formula & space group & case & functional & result & measured \\
\hline
vanadium molybdenum nitride V2MoN3 & R32, #155 & keeping the Ta2MoN3 lattice & HSE12s & softest optical mode frequency at q = 0 (negative if unstable) 136.4 cm⁻¹ & - \\
Ta2Nb2CN & P3m1, #156 & ε_biax = +2% in the (0001) plane & r²SCAN & softest optical mode frequency at q = 0 (negative if unstable) 69.55 cm⁻¹ & - \\
mercury cadmium telluride HgCdTe2 & Cm, #8 & - & GGA-PBEsol & softest optical mode frequency at q = 0 (negative if unstable) 21.10 cm⁻¹ & - \\
Ga2Al2As3Sb & Cmm2, #35 & uniaxial strain ε = +2% along [010] & HSE06 & softest optical mode frequency at q = 0 (negative if unstable) 74.06 cm⁻¹ & - \\
MgCdSSe & Pmm2, #25 & - & GGA-PBEsol & softest optical mode frequency at q = 0 (negative if unstable) 62.66 cm⁻¹; lattice thermal conductivity at 300 K, averaged over x, y and z 8.098 W/mK; mean κ_lat of the monoisotopic crystal at T = 300 K 8.358 W/mK & - \\
trilead tetraoxide (Pb3O4) & Pbam, #55 & ε_biax = +0.75% in the (100) plane & r²SCAN & softest optical mode frequency at q = 0 (negative if unstable) 31.26 cm⁻¹; direction-averaged optical dielectric constant 5.892; long-wavelength index of refraction (isotropic average) 2.427 & unstrained Pb3O4 (phase not stated): refractive index = 2.42 (powder, at 589 nm, pigment) \\
Ca3S2Te & P-3m1 & - & r²SCAN & softest optical mode frequency at q = 0 (negative if unstable) 96.12 cm⁻¹; lattice thermal conductivity at 300 K, averaged over x, y and z 6.031 W/mK; phonon thermal conductivity perpendicular to the c-axis at 300 K 6.439 W/mK; phonon thermal conductivity along the c-axis at 300 K 5.213 W/mK; mean κ_lat of the monoisotopic crystal at T = 300 K 6.228 W/mK & - \\
Hf-Pd-Cu-In compound HfPdCuIn & F-43m, #216 & ε_biax = +4.5% in the (110) plane & r²SCAN & softest optical mode frequency at q = 0 (negative if unstable) 64.81 cm⁻¹ & - \\